non-resonant production of the fragment ion pair Zn⁺ + SH⁻ by electron impact on gaseous Zn(SH) / ωB97M-V//ωB97X-D3(BJ) (remark: not checked against measurements) / thermochemical threshold energy at 0 K: 8.38 eV
gas-phase dissociative electron attachment e⁻ + InH2(NHMe) → InH(NHMe)⁻ + H / PBE0-D3(BJ)//ωB97X-D3(BJ) (remark: not checked against measurements) / thermochemical threshold energy at 0 K: 1.43 eV
gas-phase ion-pair formation e⁻ + TiCp2Cl2 → TiCpCl2⁺ + Cp⁻ + e⁻ / ωB97M-V//ωB97X-D3(BJ) (remark: not checked against measurements) / thermochemical threshold energy at 0 K: 8.26 eV
gas-phase dissociative electron attachment e⁻ + MoCp2H2 → MoCpH2 + Cp⁻ / PBE0-D3(BJ)//ωB97X-D3(BJ) (remark: not checked against measurements) / thermochemical threshold energy at 0 K: 3.15 eV
gas-phase dissociative electron attachment e⁻ + MeN=CH2 → CH2NCH2⁻ + H, parent molecule: N-methylmethanimine / CCSD(T)//ωB97X-D3(BJ) (remark: not checked against measurements) / thermochemical threshold energy at 0 K: 3.19 eV
gas-phase dissociative electron attachment e⁻ + ZnEtBr → ZnBr + C2H5⁻ / B2GP-PLYP-D3(BJ)//ωB97X-D3(BJ) (remark: not checked against measurements) / thermochemical threshold energy at 0 K: 3.17 eV
reaction InHFCl(g) + e⁻ → InHF(g) + Cl⁻(g) / ωB97M-V//ωB97X-D3(BJ) (remark: not checked against measurements) / thermochemical threshold energy at 0 K: 0.35 eV
gas-phase dissociative electron attachment e⁻ + i-C3F7OCH3 → CF3CF(O)CF3⁻ + CH3, parent molecule: heptafluoroisopropyl methyl ether / ωB97M-V//ωB97X-D3(BJ) (remark: not checked against measurements) / thermochemical threshold energy at 0 K: -0.55 eV